Computed values

O-precovered Ru(0001) (0.25 ML, hcp sites, 2×2), surface Ru atom (bonded to O and 9 Ru, and to O of the adsorbate; 1.1 Å below the adsorbate-free surface's top heavy atom; one of 2 alike) beside reacted N2O (split into N2 (on Ru) and O (on Ru)), adsorbed at a surface density of 0.99 × 10¹⁴ per cm²
functional: r2SCAN ΔSCF on r2SCAN+rVV10 geometries
remark: other products may be lower
Ru 3d5/2 core-level binding energy relative to EF (calibrated against one experimental peak): 280.29 eV
Ru 3d5/2 CLS relative to the substrate component: 0.29 eV
Ru 3d5/2 XPS shift due to initial-state effects, measured from the substrate's own peak: 0.38 eV
final-state contribution to the Ru 3d5/2 core-level shift relative to the substrate peak: -0.09 eV